Simulation summary

adsorbate-free (111) surface of CoSi2 with Si/Co/Si as its top three atomic layers, B atom (bonded to 3 H, and to Si and Co of the surface) of intact adsorbed BH3, adsorption density 0.91 nm⁻² by r2SCAN+rVV10 -> shortest B–H bond 1.20 Å, longest B–H bond length 1.39 Å, length of the B-Si bond to the substrate 2.04 Å, length of the B-Co bond to the substrate 2.29 Å, height along the surface normal, measured from the adsorbate-free slab's topmost heavy atom 1.6 Å